Computed values

DFT (r2SCAN) predicts that an O atom (of a hydroxyl; neighbours Ga at 1.86 Å (which has 4 O), Zn at 1.93 Å (4 O); H at 1.001 Å; 1.0 Å from the defect) at interstitial H (charge +1; as a hydroxyl; nearest metals Zn at 2.3 Å, Ga at 2.4 Å, Zn at 2.6 Å, Zn at 2.8 Å and Ga at 3.1 Å) in amorphous Ga-Zn oxide (Ga:Zn = 2:1) (remark: such values missed their lab check; a learned potential made the glass) has a quadrupole coupling C_Q of ¹⁷O of 5.94 MHz and a field-gradient asymmetry η of 0.57.
LAK on r2SCAN geometries gives an O atom (bonded to 2 In and 1 Ga at 1.86 to 2.14 Å) in InGaZnO4 (amorphous, low density, 4.75 g/cm³) (melt-quench model no. 8, without defects) (remark: such values missed their lab check; a learned potential made the glass) a quadrupole coupling C_Q of ¹⁷O of 4.37 MHz.
DFT (r2SCAN) gives an O atom (neighbours Zn at 1.93 Å (which has 4 O), Zn at 1.96 Å (4 O), In at 2.05 Å (6 O); 2.9 Å from the defect) at interstitial H (charge -1; as H on metal; nearest metals In at 1.8 Å, Ga at 2.7 Å, In at 2.9 Å, Ga at 3.3 Å and Ga at 3.7 Å) in amorphous In-Ga-Zn-O (In:Ga:Zn = 2:2:1) (remark: such values missed their lab check; a learned potential made the glass; usually not the lowest form at this charge; includes a lasting rearrangement of the glass) a quadrupole coupling C_Q of ¹⁷O of 4.50 MHz and a field-gradient asymmetry η of 0.43.
DFT (r2SCAN) gives an O atom (bonded to 2 In and 1 Zn; 3.47 Å from the defect) at an O vacancy holding one H (charge -1; as H on metal; the missing O was bonded to 2 In and 1 Zn; nearest metals In at 1.6 Å, In at 2.1 Å, In at 2.2 Å, Zn at 2.6 Å and Zn at 3.1 Å) in amorphous In-Ga-Zn-O (In:Ga:Zn = 3:1:1) (remark: such values missed their lab check; a learned potential made the glass; it may ionize in a larger cell; metals trap two of the electrons, and in HSE06 such forms are almost never as stable as charge +1; the sign means little, as η is near 1) a quadrupole coupling C_Q of ¹⁷O of 3.58 MHz and a field-gradient asymmetry η of 0.92.
r2SCAN with semicore states predicts that an O atom (bonded to 1 Ga and 3 Zn at 1.86 to 2.21 Å) in amorphous Ga-Zn oxide (Ga:Zn = 1:2) (defect-free, quenched sample 2) (remark: such values missed their lab check; a learned potential made the glass) has a quadrupole coupling C_Q of ¹⁷O of 1.81 MHz.
HSE06 on r2SCAN geometries predicts that an O atom (bonded to 3 Ga; 3.55 Å from the defect) at an O vacancy holding one H (charge +1; as H on metal; the missing O was bonded to 3 Ga; nearest metals Ga at 1.8 Å, Ga at 2.2 Å, Ga at 2.4 Å, Ga at 3.3 Å and Ga at 3.5 Å) in a-Ga-Zn-O (cation ratio Ga:Zn = 5:1) (remark: such values missed their lab check; a learned potential made the glass) has a quadrupole coupling C_Q of ¹⁷O of 5.50 MHz.
DFT (r2SCAN) gives an O atom (bonded to 2 In and 2 Zn; 3.28 Å from the defect) at an O vacancy (charge +2; the missing O was bonded to 1 In, 1 Ga and 2 Zn; nearest metals Zn at 2.3 Å, In at 2.7 Å, Zn at 2.7 Å, Ga at 2.9 Å and Ga at 3.3 Å) in amorphous In-Ga-Zn-O (In:Ga:Zn = 3:1:2) (remark: such values missed their lab check; a learned potential made the glass) a quadrupole coupling C_Q of ¹⁷O of -2.27 MHz and a field-gradient asymmetry η of 0.53.
LAK on r2SCAN geometries gives an O atom (bonded to 2 In and 1 Zn; to 2 In and 2 Zn without the defect; 3.06 Å from the defect) at interstitial H (charge -1; as a hydroxyl; nearest metals In at 2.5 Å, Zn at 2.6 Å, Ga at 2.6 Å, In at 2.6 Å and In at 3.0 Å) in amorphous In-Ga-Zn-O (In:Ga:Zn = 2:1:1) (remark: such values missed their lab check; a learned potential made the glass; it may ionize in a larger cell; metals trap two of the electrons, and in HSE06 such forms are almost never as stable as charge +1; includes a lasting rearrangement of the glass) a quadrupole coupling C_Q of ¹⁷O of 3.97 MHz.
DFT (r2SCAN) gives an O atom (bonded to 3 In and 1 Zn; 2.18 Å from the defect) at interstitial H (charge +1; as a hydroxyl; nearest metals Zn at 2.2 Å, Zn at 2.5 Å, In at 2.6 Å, In at 2.7 Å and Ga at 2.9 Å) in amorphous In-Ga-Zn-O (In:Ga:Zn = 5:1:6) (remark: such values missed their lab check; a learned potential made the glass) a quadrupole coupling C_Q of ¹⁷O of 3.84 MHz and a field-gradient asymmetry η of 0.56.
r2SCAN with semicore states gives an O atom (bonded to 1 In, 1 Ga and 1 Zn at 1.85 to 2.16 Å) in amorphous In-Ga-Zn-O (In:Ga:Zn = 4:2:3) (melt-quench model no. 5, without defects) (remark: such values missed their lab check; a learned potential made the glass) a quadrupole coupling C_Q of ¹⁷O of 4.63 MHz.
LAK on r2SCAN geometries gives an O atom (bonded to 3 Ga at 1.82 to 2.08 Å) in a-In-Ga-O (cation ratio In:Ga = 1:5) (melt-quench model no. 2, without defects) (remark: such values missed their lab check; a learned potential made the glass) a quadrupole coupling C_Q of ¹⁷O of -4.21 MHz.
DFT (r2SCAN) predicts that an O atom (bonded to 1 In and 3 Zn; 3.07 Å from the defect) at an O vacancy (charge 0; the missing O was bonded to 4 Zn; nearest metals Zn at 1.5 Å, Zn at 1.9 Å, Zn at 2.2 Å, Zn at 2.3 Å and Zn at 3.3 Å) in amorphous In-Zn oxide (In:Zn = 1:3) (remark: such values missed their lab check; a learned potential made the glass; includes a lasting rearrangement of the glass) has a quadrupole coupling C_Q of ¹⁷O of -0.90 MHz and a field-gradient asymmetry η of 0.26.
DFT (r2SCAN) gives an O atom (bonded to 2 Ga; 1.95 Å from the defect) at interstitial H (charge +1; as a hydroxyl; nearest metals Ga at 2.6 Å, Zn at 2.6 Å, Ga at 2.6 Å, Ga at 2.9 Å and Ga at 3.3 Å) in amorphous In-Ga-Zn-O (In:Ga:Zn = 2:3:1) (remark: such values missed their lab check; a learned potential made the glass; the sign means little, as η is near 1) a quadrupole coupling C_Q of ¹⁷O of -4.89 MHz and a field-gradient asymmetry η of 0.94.
r2SCAN with semicore states gives an O atom (bonded to 1 Ga and 3 Zn at 1.85 to 2.10 Å) (the higher in coupling of 2 such) in amorphous In-Ga-Zn-O (In:Ga:Zn = 1:1:4) (melt-quench model no. 1, without defects) (remark: such values missed their lab check; a learned potential made the glass) a quadrupole coupling C_Q of ¹⁷O of 2.33 MHz.
HSE06 on r2SCAN geometries predicts that an O atom (bonded to 2 In, 1 Ga and 1 Zn; 3.69 Å from the defect) at an O vacancy holding two H (charge 0; as two H on metals; the missing O was bonded to 3 In and 1 Zn; nearest metals In at 2.1 Å, Zn at 2.3 Å, In at 2.5 Å, In at 2.6 Å and Zn at 3.4 Å) in amorphous In-Ga-Zn-O (In:Ga:Zn = 1:1:2) (remark: such values missed their lab check; a learned potential made the glass; includes a lasting rearrangement of the glass) has a quadrupole coupling C_Q of ¹⁷O of -2.80 MHz.
r2SCAN with semicore states predicts that an O atom (bonded to 2 In and 2 Zn at 1.95 to 2.23 Å) in a-In-Zn-O (cation ratio In:Zn = 1:1) (melt-quench model no. 1, without defects) (remark: such values missed their lab check; a learned potential made the glass) has a quadrupole coupling C_Q of ¹⁷O of -1.96 MHz.
LAK on r2SCAN geometries gives an O atom (bonded to 3 Ga; 3.51 Å from the defect) at an O vacancy holding one H (charge -1; as H on metal; the missing O was bonded to 4 Ga; nearest metals Ga at 1.2 Å, Ga at 1.5 Å, Ga at 3.2 Å, Ga at 3.4 Å and Ga at 3.4 Å) in amorphous Ga2O3 (remark: such values missed their lab check; a learned potential made the glass; metals trap two of the electrons, and in HSE06 such forms are almost never as stable as charge +1) a quadrupole coupling C_Q of ¹⁷O of 3.81 MHz.
DFT (r2SCAN) predicts that an O atom (bonded to 1 Ga and 2 Zn; 3.64 Å from the defect) at interstitial H (charge +1; as a hydroxyl; nearest metals Ga at 2.4 Å, In at 2.4 Å, In at 2.7 Å, Zn at 2.8 Å and Zn at 3.0 Å) in amorphous In-Ga-Zn oxide (In:Ga:Zn = 2:1:2) (remark: such values missed their lab check; a learned potential made the glass) has a quadrupole coupling C_Q of ¹⁷O of 5.03 MHz and a field-gradient asymmetry η of 0.36.
LAK on r2SCAN geometries predicts that an O atom (bonded to 4 In at 2.15 to 2.20 Å) in amorphous In-Ga-Zn oxide (In:Ga:Zn = 10:1:1) (defect-free, quenched sample 4) (remark: such values missed their lab check; a learned potential made the glass) has a quadrupole coupling C_Q of ¹⁷O of 1.41 MHz.
LAK on r2SCAN geometries predicts that an O atom (bonded to 3 In at 2.00 to 2.11 Å) in amorphous In-Ga-Zn oxide (In:Ga:Zn = 4:1:1) (defect-free, quenched sample 2) (remark: such values missed their lab check; a learned potential made the glass) has a quadrupole coupling C_Q of ¹⁷O of 4.72 MHz.
LAK on r2SCAN geometries gives an O atom (bonded to 2 Ga and 2 Zn; 2.53 Å from the defect) at interstitial H (charge +1; as a hydroxyl; nearest metals Zn at 2.4 Å, Ga at 2.4 Å, Ga at 2.5 Å, Ga at 2.5 Å and Zn at 2.6 Å) in amorphous In-Ga-Zn oxide (In:Ga:Zn = 1:3:6) (remark: such values missed their lab check; a learned potential made the glass; includes a lasting rearrangement of the glass) a quadrupole coupling C_Q of ¹⁷O of 2.67 MHz.